Computed values

At the r2SCAN+rVV10 with HSE06 band edges level, zirconium monosilicide (010)/nickel oxide (100) (remark: this method failed a lab check: a barrier's change between two metals on one substrate) shows an electron barrier of 2.62 eV and a hole barrier of 2.00 eV.
At the r2SCAN+rVV10 with HSE06 band edges level, tantalum dioxide (100)/iron diphosphide (001) (remark: this method failed a lab check: a barrier's change between two metals on one substrate) shows an electron barrier of 1.03 eV and a hole barrier of 0.58 eV.